Crystal  Case  Theory  Remark  Result
adsorbate-free Mo (110) facet  C atom (in C10H9Ni; bonded to 2 C, and to 3 Mo of the surface) of reacted NiCp2 (split into C10H9Ni (on Mo) and H (on Mo)), 0.89 nm⁻² coverage  r2SCAN ΔSCF on r2SCAN+rVV10 geometries  not checked against measurements; other products may be lower  EB(C 1s) + Φ(adsorbate-free surface) − EB(C 1s of C bonded to 4 H in gas-phase CH4) -2.60 eV; C 1s binding-energy shift excluding final-state relaxation, with the pre-adsorption surface work function added (reference: C bonded to 4 H in gas-phase CH4) 2.09 eV; final-state (FS) term of the C 1s CLS (ref. C bound to 4 H in CH4 gas, adsorbate-free surface WF added) -4.69 eV
amorphous Ga-Zn-O with Ga:Zn = 2:1  O atom (bonded to 3 Zn; 3.44 Å from the defect) at interstitial H (charge -1; as a hydroxyl; nearest metals Ga at 2.3 Å, Zn at 2.5 Å, Ga at 2.7 Å, Zn at 2.8 Å and Ga at 2.9 Å)  r²SCAN  not checked against measurements; a learned potential made the glass; metals trap two of the electrons; without the cell's charged background, about 0.2 eV higher per unit of positive charge; with the core hole its sign may differ  initial-state ΔBE(O 1s) vs. the O mean in the defect-free film -1.01 eV; initial-state ΔBE(O 1s) vs. the same atom without the defect 0.09 eV
a-InGaZnO (In:Ga:Zn = 1:4:1)  O atom (bonded to 2 Ga and 1 Zn at 1.82 to 2.08 Å), defect-free, melt-quenched sample 7  r²SCAN  such values missed their lab check; a learned potential made the glass  ¹⁷O quadrupole coupling constant (C_Q) 4.69 MHz; EFG tensor asymmetry 0.54
amorphous In-Ga oxide (In:Ga = 1:1)  In atom (neighbours O at 2.10, 2.12, 2.13, 2.13 and 2.20 Å; nearest metal Ga at 2.95 Å; 2.36 Å from the defect) at an O vacancy (charge +2; the missing O was bonded to 1 In and 2 Ga; nearest metals Ga at 1.9 Å, Ga at 2.1 Å, In at 2.4 Å, In at 3.4 Å and In at 3.6 Å)  LAK ΔSCF on r2SCAN geometries  not checked against measurements; a learned potential made the glass; without the cell's charged background, about 0.2 eV higher per unit of positive charge  indium 3d core-level binding energy minus its mean value in the film without defects 0.62 eV